{"formula": "CdCu2O3", "sg": "Pmmn", "xc": "WC", "remark": "doubtful: it includes the strain energy of another functional's geometry", "ΔE_f [eV per atom]": -0.69}
{"formula": "Mg3SeS2", "sg": "Cmcm", "xc": "r2SCAN", "ΔE_f [eV per atom]": -1.58}
{"formula": "NaSnCl3", "sg": "R3c", "xc": "vdW-DF", "ΔE_f [eV per atom]": -1.67}
{"formula": "Na2UO4", "sg": "I4/mmm", "xc": "HSE06", "ΔE_f [eV per atom]": -2.70, "experiment": "Na2UO4 (α, Pbam): formation enthalpy -452.5 kcal/mol (298 K)"}
{"formula": "Al3Si", "sg": "Pm-3m", "xc": "PET-OMAD-S (machine-learned potential)", "ΔE_f [eV per atom]": 0.07}
{"formula": "TiSnS3Te", "sg": "P3m1", "xc": "HSE06+D3(BJ)", "ΔE_f [eV per atom]": -0.85}
{"formula": "PtPb3SeTe3", "sg": "R3m", "xc": "r2SCAN", "ΔE_f [eV per atom]": -0.37}
{"formula": "HfZrS2Te2", "sg": "P3m1", "xc": "HSE06", "remark": "doubtful: it includes the strain energy of another functional's geometry", "ΔE_f [eV per atom]": -1.38}
{"formula": "CsKRb2Mg4As4", "sg": "I4mm", "xc": "PET-OMat-S (machine-learned potential)", "ΔE_f [eV per atom]": -0.65}
{"formula": "stannite Cu2HgSiTe4", "sg": "I-42m", "xc": "PBEsol", "ΔE_f [eV per atom]": -0.09}
{"formula": "Al5Ge", "sg": "Cmmm", "xc": "OFR2", "ΔE_f [eV per atom]": 0.09}
{"formula": "CrFe4Co", "sg": "F-43m", "xc": "r2SCAN", "ΔE_f [eV per atom]": 0.34}